Simulation summary

The (112) surface of La2ZnBi4 (P-4m2) was studied in RPBE, where its adsorption energy of atomic hydrogen at the GGA-RPBE level equals -0.19 eV.
Within RPBE, the (1 1 0) face of tetragonal ordered W0.5Mo0.5Si2 (P4/mmm) is found to have an adsorption energy of atomic hydrogen at the GGA-RPBE level of -0.30 eV, an adsorption energy of atomic sulfur at the GGA-RPBE level of -1.74 eV and a RPBE adsorption energy difference E_ads(H) − E_ads(S) of 1.44 eV.
Within RPBE, tetragonal ZnZr2 (I4/mmm) (remark: −0.62 eV on another face) is found to have an adsorption energy of atomic hydrogen at the GGA-RPBE level of -0.83 eV.
Within RPBE, tetragonal GaPtZr4 (I422) is found to have an adsorption energy of atomic hydrogen at the GGA-RPBE level of -0.88 eV.